First-principles data

Co-Pt-Ni-Al compound Co2Pt2NiAl, (010) slab, about 7 Å thick (on the ordered crystal's own axes), with Ru for the outermost Al by HSE06 → net spin moment 1.1 μB per atom
Rb2AgNiF6 (space group Fm-3m), (110) surface, 8.9 Å film by HSE06 → net spin moment 0.1 μB per atom
HfVS2TeSe, freestanding sheet by r2SCAN → net spin moment 0.2 μB per atom
Ni-Rh-Ag-Cu compound NiRh3Ag2Cu6 (space group I4mm, tetragonal) by r2SCAN → net spin moment 0.3 μB per atom
copper ruthenium bromide CuRuBr6 (space group C2/m, monoclinic), freestanding sheet, 2 layers by r²SCAN+D3(BJ) (remark: doubtful) → net spin moment 0.4 μB per atom
lanthanum tin oxide La2SnO, (001) slab, about 9 Å thick (on the ordered crystal's own axes), with Pr for the outermost La by r2SCAN → net spin moment 0.5 μB per atom
Ba2CrO3F (space group P4/nmm, tetragonal) by PBEsol → net spin moment 0.4 μB per atom
Sr2Mn3As2O2 (space group I4/mmm), (100) surface, 7.8 Å film by r2SCAN → net spin moment 1.5 μB per atom
gadolinium lanthanum oxide GdLaO2 (space group R-3m, rhombohedral) by r2SCAN → net spin moment 1.7 μB per atom
barium terbium niobium oxide Ba2TbNbO6 (space group I4/m, tetragonal) by HSE06 → net spin moment 0.6 μB per atom
KGeVCl6 (11-20) surface (space group P312, trigonal), 13.0 Å film by LDA → net spin moment 0.2 μB per atom
Fe-Co-Ni compound Fe2CoNi2 (space group R-3m, rhombohedral), (0001) slab, 10.1 Å film by r2SCAN → net spin moment 1.8 μB per atom
Mn-Fe-Pt-Ni compound Mn4FePtNi4 (space group P4mm, tetragonal), (110) slab, 6.1 Å film by r2SCAN → net spin moment 2.3 μB per atom
iron tungsten silicide Fe5WSi4, (110) slab, about 8 Å thick (on the ordered crystal's own axes), with Cr for the outermost Fe by r2SCAN → net spin moment 0.5 μB per atom
iron lead oxide FePbO3 (space group R-3, rhombohedral) by LDA → net spin moment 0.4 μB per atom
cesium iridium oxide Cs4IrO4 (space group C2/m, monoclinic), (010) slab, 6.7 Å film by PBEsol → net spin moment 0.3 μB per atom
ZrNbFe4 (space group F-43m) by r2SCAN → net spin moment 1.2 μB per atom
cerium iridium germanide CeIr2Ge2 (space group P4/nmm, tetragonal) by SOGGA → net spin moment 0.1 μB per atom
cobalt platinum oxide CoPt2O6 (space group P-31m, trigonal), (10-11) slab, 12.0 Å film by HISS → net spin moment 0.4 μB per atom
Co-Cu-Al compound CoCu5Al (space group I4mm, tetragonal), (100) slab, 3.9 Å film by HSE06 → net spin moment 0.3 μB per atom
iron boride FeB (space group Pnma, orthorhombic), (001) slab, 7.9 Å film by WC → net spin moment 0.8 μB per atom
uranium arsenide UAs (space group Pm-3m, cubic), (110) slab, 7.3 Å film by r2SCAN → net spin moment 1.5 μB per atom
BaCoO2 (space group P3121), (10-10) surface, 11.5 Å film by GAM → net spin moment 0.8 μB per atom
vanadium titanium silicide VTiSi4 (space group F222, orthorhombic), (110) slab, 6.0 Å film by rMS-RPBEl → net spin moment 0.2 μB per atom